Computed values

Within harmonic transition-state theory on RPBE//rev-vdW-DF2, the reaction Co(tmeda)Cl2* + Si* → Co(tmeda)Cl* + SiCl* on Co/Si-terminated CoSi(100) precovered with 14.1 Si per nm² (1.56 nm² cell, tmeda: tetramethylethylenediamine) (remark: the surface itself rearranges; an adsorbed state may be short-lived; may be too fast, as any rise to the separated fragments isn't counted) is found to have a log10 of the site-normalized forward rate constant in s⁻¹ at unit coverages, 200 °C of 7.1, a log10 of the site-normalized forward rate constant in s⁻¹ at unit coverages, 300 °C of 8.3 and a log10 of the site-normalized forward rate constant in s⁻¹ at unit coverages, 400 °C of 9.1.
Heusler Cu$_{2}$ZrAl (Fm$\bar{3}$m) was studied in r²SCAN + spin-orbit coupling (remark: not checked against measurements), where its λ$_{e}$-ph equals 0.384, its transport electron-phonon coupling constant λ$_{tr}$ equals 0.453 and its ω$_{ln}$ (log-averaged phonon frequency) equals 12.3 meV.
Within HSE06-D3(BJ)//r²SCAN+rVV10, the reaction C6H11* + H2O → C6H12O + H* at a full inhibitor layer of 3-hexyne (bound by hexyne + H* → C6H11*; 2.8 per nm²) on native copper oxide modeled as Cu$_{2}$O(100) with 5.6 bridging OH nm⁻² (1.43 nm² periodic slab model) (remark: r2SCAN+rVV10 missed its lab check on layers' densities and losses; a higher saddle may lie on the way) is found to have an E$_{a}$ from the adsorbed state of 2.38 eV and an E$_{TS}$ − E(separated reactants) of 1.89 eV.
Within r2SCAN, an O atom (bonded to 4 Zn; 3.96 Å from the defect) at interstitial H (charge -1; as a hydroxyl; nearest metals Zn at 2.5 Å, Zn at 2.7 Å, Zn at 2.8 Å, Ga at 2.9 Å and Ga at 3.0 Å) in amorphous oxide of Ga and Zn in the atomic ratio 1:2 (remark: such values missed their lab check; a learned potential made the glass; it may ionize in a larger cell; metals trap two of the electrons, and in HSE06 such forms are almost never as stable as charge +1) is found to have a ¹⁷O quadrupolar coupling constant C_Q of 2.92 MHz and a η (EFG) of 0.51.
Within ωB97M-V//r²SCAN+rVV10, the reaction Ru(PhEt)(Et-chd·H)* + H2 → Ru(Et-chd·H)(H2)* + PhEt (with further changes of bonds) on amorphous Al$_{2}$O$_{3}$ with 7.2 OH sites per square nanometer on which Ru(PhEt)(Et-chd) has chemisorbed by Ru-O bond formation and H transfer from surface O-H to the Et-chd ligand (1.11 nm² periodic slab model) (remark: not checked against measurements; one patch of a glass that a learned potential made; other bonds change too; the slab has a lower form) is found to have a ΔE$_{rxn}$ (separated reactants → separated products) of 0.19 eV.
Within HSE06 on r²SCAN geometries, an extra Na atom in amorphous TiO2 (charge +1, Fermi level at mid-gap, mean over cells' lowest sites) (remark: not checked against measurements; a learned potential made the glass) is found to have an insertion energy relative to an isolated Na atom of -4.36 eV.
A Ga atom (bonded to 4 O at 1.85 to 1.97 Å) in amorphous oxide of Ga and Zn in the atomic ratio 5:1 (no defects, quench #1) was studied in r²SCAN with semicore states (remark: such values missed their lab check; a learned potential made the glass; the sign means little, as η is near 1), where its ⁷¹Ga C_Q equals -17.8 MHz.
the interstitial H$_{2}$ molecule in InGaZnO$_{4}$ (amorphous, 270 K/ps cooling) (E$_{F}$ = E$_{C}$, H$_{2}$ gas reference) was studied in HSE06 (remark: a learned potential made the glass; not checked against measurements), where its SD of ΔE$_{f}$ over void-adjacent sites (q = 0, no H$_{2}$ dissociation) equals 0.13 eV.
CO(ads) on clean Ti(0001) (associative (non-dissociative) adsorption at 0.84 nm⁻²) was studied in r²SCAN+rVV10 (remark: the slab's magnetism is unchecked; the slab's magnetism is probably much exaggerated), where its length of the shortest adsorbate-to-surface O-Ti bond equals 2.07 angstrom, its length of the shortest adsorbate-to-surface C-Ti bond equals 1.95 angstrom and its largest Δd(C-O) on adsorption equals 0.248 angstrom.
An O atom (bonded to 1 H at 0.97 Å, 1 Ti at 2.20 Å and 2 Hf at 2.33 to 2.35 Å; bonded to the added H; 2.1 Å into the amorphous HfO2 from the electrode's outer plane) at H on O's site (2.6 Å into the amorphous HfO2 from the electrode's outer plane) in a stack of TiN(001)/a-HfO$_{2}$/TiN(001) stack with 5.2 extra O atoms per nm² was studied in LAK ΔSCF on r²SCAN geometries (remark: atoms' shifts narrowly missed their lab check; one small model of the interface; the stack has a lower, rebuilt form; atoms move off their sites), where its O 1s core-level shift (CLS) referenced to the same atom in the defect-free cell equals 2.36 eV.
The reaction PhCOOH → C7H5O2* + H* (by C-H scission; PhCOOH = benzoic acid) on clean molybdenum (110) surface (1.12 nm² periodic slab model) was studied in r²SCAN+rVV10 (remark: not checked against measurements), where its reaction energy with the products still adsorbed, referenced to the separated reactants equals -4.17 eV.
Within r2SCAN, the Σ17 (334)[1-10] symmetric tilt grain boundary in bcc Nb is found to have a nearest-neighbor Nb-Nb distance (shortest) of 2.51 angstrom.